Within r²SCAN with spin–orbit coupling, valence-band holes in Nd4Cu2O7 in C2/m is found to have a S (900 K, doping 1e+18 cm⁻³) of 781 μV K⁻¹, a S (900 K, doping 1e+19 cm⁻³) of 582 μV K⁻¹, a S (900 K, doping 1e+20 cm⁻³) of 384 μV K⁻¹ and a S (900 K, doping 1e+21 cm⁻³) of 188 μV K⁻¹.
MgHg2Se2S in Cmc21 was studied in r²SCAN and r²SCAN+rVV10, where its high-frequency dielectric constant ε_∞ equals 7.25, its ionic permittivity equals 6.88, its RI equals 2.69, its refractive index anisotropy (Δn) equals 0.006, its reflectance in the transparent region below the gap equals 0.210 and its high-frequency polarizability α_∞ equals 25.8 Å³ per formula unit.
Within HSE06 with spin–orbit coupling, holes in PdSeO4 in C2/c is found to have a S (600 K, doping 1e+18 cm⁻³) of 795 μV K⁻¹, a S (600 K, doping 1e+19 cm⁻³) of 597 μV K⁻¹, a S (600 K, doping 1e+20 cm⁻³) of 399 μV K⁻¹ and a S (600 K, doping 1e+21 cm⁻³) of 202 μV K⁻¹.
RbLi2Ga2(BO3)3 in P2/c (evaluated at temperature T = 600 K) was studied in r2SCAN, where its v_median of heat carriers along the axis of smallest κ equals 1.4 km s⁻¹ and its κ-weighted median phonon lifetime for transport along the least conductive direction equals 3.7 ps.